Simulation summary

Se2 Sn1 Ta1 (#187)
functional: PET-MAD-S 1.6 (machine-learned potential)
G_VRH: 22.67 GPa
VRH-averaged elastic modulus E: 59.98 GPa
second-order elastic constant C11: 110.2 GPa
second-order elastic constant C12: 29.25 GPa
second-order elastic constant C13: 19.88 GPa
second-order elastic constant C33: 152.1 GPa

Ac1 In1 Se2 (#166)
functional: GGA-PBEsol
cell volume per atom: 32.5 Å3/atom

Ca2 Hf1 Nb1 Sb4 (#10)
functional: HSE
cell volume per atom: 26.8 Å3/atom

Ga2AlNAs2 (Cm)
functional: SOGGA11
cell volume per atom: 18.2 Å3/atom

Ir2 Pd1 Zr1 (#123)
functional: HSE
D(E) averaged from about 0.2 eV below to about 0.2 eV above EF: 0.446 states/eV per atom
average Fermi velocity: 6.129 10⁵ m/s
G_VRH: 148.0 GPa
VRH-averaged elastic modulus E: 373.5 GPa
second-order elastic constant C11: 415.6 GPa
second-order elastic constant C12: 172.3 GPa

Mo1 Ru1 V2 (#123)
functional: GGA-PBEsol
D(E) averaged from about 0.2 eV below to about 0.2 eV above EF: 0.515 states/eV per atom
average Fermi velocity: 4.472 10⁵ m/s
G_VRH: 121.0 GPa
VRH-averaged elastic modulus E: 314.7 GPa
second-order elastic constant C11: 415.3 GPa
second-order elastic constant C12: 216.9 GPa

Mo1 O12 Y6 (#148), +1.5% uniaxial strain along [11-20]
functional: HSEsol
theoretical electronic band gap: 3.61 eV

K2TlVSe4 (I-42m), -1% uniaxial strain along [001]
functional: HSE
mean lateral strain ε_lat: 0.159 %

Ru1 Zr4 (#87)
functional: PBEsol+DMFT
largest long-lived d-shell local moment in the paramagnetic state: 0.076 μB
instantaneous d-shell moment (maximum over sites): 1.482 μB
mass enhancement m*/m: 1.019

Sc3Ni6ZnIn2 (Immm)
functional: r²SCAN
average distance from Zn to its 8 nearest neighbors: 2.577 angstrom

Al4 As2 N1 P1 (#156)
functional: LDA
cell volume per atom: 18.4 Å3/atom

Mg2 P2 Zn1 (#156), on the lattice of Mg2ZnAs2
functional: GGA-PBEsol
theoretical electronic band gap: 0.75 eV

As1 Te2 Y3 (#164), +0.75% biaxial strain in the (0001) plane
functional: GGA-PBEsol
D(E) averaged from about 0.2 eV below to about 0.2 eV above EF: 0.452 states/eV per atom
ΔE vs. the undeformed cell: 0.916 meV atom⁻¹
mean biaxial stress (tension positive): 0.687 GPa

LiZrSe2 (P-3m1), +1.5% uniaxial strain along [0001]
functional: r²SCAN
remark: without LO-TO splitting
maximum zone-center phonon frequency (no LO-TO splitting): 307 1/cm

Ca1 Ge1 Rh3 Si1 (#187)
functional: PET-MAD-S 1.6 (machine-learned potential)
remark: without LO-TO splitting
maximum zone-center phonon frequency (no LO-TO splitting): 388 1/cm

Cs2 F1 Nb1 O3 (#107), on the lattice of Rb2NbO3F
functional: r²SCAN
lowest ω_opt(Γ) (< 0 if imaginary): -79.92 1/cm
relative permittivity εr (electronic contribution, averaged over directions): 4.006
static refractive index n(0) averaged over directions: 2.002
extraordinary minus ordinary refractive index: -0.232

Au3 Cu1 (#221), +1% biaxial strain in the (110) plane
functional: GGA-PBEsol
remark: without LO-TO splitting
maximum zone-center phonon frequency (no LO-TO splitting): 169 1/cm

alpha-osmium tetraphosphide
functional: GGA-PBEsol
G_VRH: 116.0 GPa
VRH-averaged elastic modulus E: 286.8 GPa
Hill-averaged Poisson ratio: 0.236
polycrystalline P-wave velocity: 7.023 km/s
shear sound speed (polycrystalline): 4.125 km/s

YTiBr2Cl4 (P1)
functional: BEEF-vdW
remark: doubtful
electron band mass: 4.84 m_e

Ti3RuPt2Fe3Al3 (Imm2)
functional: vdW-DF-cx
net magnetization: 0.06 Bohr magnetons per atom

Bi2 Cs1 Mg4 Sb1 (#123)
functional: r²SCAN
remark: without LO-TO splitting
maximum zone-center phonon frequency (no LO-TO splitting): 267 1/cm

Co4 Nb1 Si4 Ta3 (#215)
functional: HSE
cell volume per atom: 14.4 Å3/atom

L12 Fe3Ge
functional: r²SCAN
remark: without LO-TO splitting
maximum zone-center phonon frequency (no LO-TO splitting): 299 1/cm

Cd4 Mg2 S1 Se4 Te1 (#12)
functional: PET-MAD-S 1.6 (machine-learned potential)
G_VRH: 32.63 GPa
VRH-averaged elastic modulus E: 83.49 GPa
maximum zone-centre phonon frequency ω_max of the modelled cell: 227.8 1/cm
Hill-averaged Poisson ratio: 0.279
polycrystalline P-wave velocity: 4.230 km/s
shear sound speed (polycrystalline): 2.341 km/s